First-principles data

Task: estimate the r2SCAN+rVV10 result for OH adsorbed on amorphous SiO2 with 4.1 OH per nm² (coverage 0.69 per nm², intact) (remark: distant slab atoms move, so it may depend on the cell's size; one small patch, and a learned potential made the glass; the surface is metastable, as it has a lower form; a bond of the surface opens).
Answer: surface deformation energy 5.96 eV, energy cost of distorting the adsorbate from its free geometry to its adsorbed geometry 0.00 eV, interaction energy of adsorbate and substrate frozen in their adsorbed geometries -6.84 eV, adsorption energy contribution from nonlocal vdW correlation -0.06 eV, change in zero-point energy upon adsorption 0.17 eV and highest harmonic vibrational frequency of the adsorbate 3561 cm^-1

Q: What does r2SCAN+rVV10 give for CF4 on the fully Si–CH3 terminated Si(111) surface (coverage 0.87 per nm², intact)?
A: The surface deformation energy is 0.00 eV, the energy cost of distorting the adsorbate from its free geometry to its adsorbed geometry is 0.00 eV, the interaction energy of adsorbate and substrate frozen in their adsorbed geometries is -0.16 eV, the adsorption energy contribution from nonlocal vdW correlation is -0.11 eV, the change in zero-point energy upon adsorption is 0.01 eV and the highest harmonic vibrational frequency of the adsorbate is 1240 cm^-1.